Calculated properties

When the (0 0 1) surface plane of tetragonal W2Mo5 (I4/mmm, tetragonal) (11.0 Å film) is calculated with r2SCAN+SOC, the surface energy σ is 3.5 J m⁻².

When monoclinic CuP2O4H4 (P21/c, monoclinic) is calculated with rVV10, the maximum spin magnetic moment on a single atom is 0.660 μ_B.

When hexagonal AlB2 (P6/mmm, hexagonal) is calculated with r²SCAN, the cell volume per atom is 8 Å³/atom.

When Al (Fm-3m) is measured, the mean surface energy is 0.98 J/m² (crystal-vapor). We ran HSE06 on the (0001) surface plane of rhombohedral Al (R-3m, rhombohedral) (14.0 Å film) (remark: doubtful: it includes the strain energy of another functional's geometry) and found that its surface energy σ is 0.8 J m⁻².

When a neutral Cu-on-Ag antisite (next to 8 Ag and 4 Cu) in Ag4Cu (I4/mmm) (25-atom cell, Cu-rich) is calculated with BEEF-vdW, the formation energy E_f is 0.2 eV.

We ran optB86b-vdW on Pt substituting for Al (next to 2 Co and 6 Ru) in Ru2CoAl3 (Fmmm) (1 in 12) (remark: doubtful: it includes the strain energy of another functional's geometry) and found that its energy of substitution is 1.6 eV.

We ran HSE06 on Ir substituting for Pt in L12 MnPt3 (Pm-3m) (16.7% Ir) and found that its electronic DOS in a window of about ±0.4 eV centered on the Fermi energy is 0.510 states/eV per atom, its electron spin polarization in an energy window around E_F is 17.61 %, its net spin magnetization integrated over the cell is 9.13 μ_B and its maximum spin magnetic moment on a single atom is 4.264 μ_B.

We ran GGA-PBEsol on the (100) surface of Y2GaSi2 (Immm) (8.0 Å film) and found that its electronic DOS in a window of about ±0.2 eV centered on the Fermi energy is 0.622 states/eV per atom.

We ran r²SCAN on cubic NbWCo4 (F-43m, cubic) (remark: doubtful: the cell and its end members may not have kept one structure) and found that its ΔE_mix vs. Fd-3m NbCo2 and Fd-3m WCo2 is -44.85 meV per atom.

We ran PET-OMat-S (machine-learned potential) on substitutional Ag on the Pd site (AgPd) (next to 12 Cu) in triclinic Pd3Cu7 (P-1, triclinic) (1 in 9) and found that its energy of substitution is 0.6 eV.

We ran HSE06 on P substituting for S (site 3 of 5) in a sheet of Hf3Ti2S10 (1 in 20) (remark: doubtful: the k-mesh, or the interpolation on it, may be too coarse) and found that its theoretical maximum gap around the Fermi energy is 1.098 eV.

When monoclinic PdPtIn2F12 (C2/m, monoclinic) is calculated with optB88-vdW (remark: doubtful: it includes the strain energy of another functional's geometry), the ΔE_mix vs. C2/m PtInF6 and C2/m PdInF6 is -16.70 meV per atom.